formula & space group & system & theory & result \\
\hline
In3CuS3Te2 & P-62m & - & DFT (LDA) & density of states within about 0.2 eV of the Fermi level 0.285 states/eV per atom \\
cubic Cu1 In1 Ni1 Sn1 & #216 & lattice parameters set to AuCuNiSn values & r²SCAN+rVV10 & density of states within about 0.2 eV of the Fermi level 0.452 states/eV per atom; mean Fermi velocity 7.363 10⁵ m/s; largest spin moment on one atom 0.000 μB \\
hexagonal tungsten mononitride & #186 & shear strain of +3% between the [0001] and [1$\bar{1}$00] directions & DFT (r2SCAN) & density of states within about 0.2 eV of the Fermi level 0.667 states/eV per atom; mean Fermi velocity 3.927 10⁵ m/s; energy relative to the unstrained cell 2.219 meV/atom; shear stress 1.981 GPa \\
cubic Fe1 Mn1 Pd6 & #225 & - & DFT-PBE & density of states within about 0.2 eV of the Fermi level 1.660 states/eV per atom; largest spin moment on one atom 4.323 μB \\